* YGaN2 (P-4m2), -2% biaxial strain in the (001) plane: PET-OMAD-S (machine-learned potential) volume 14.2 Å³/atom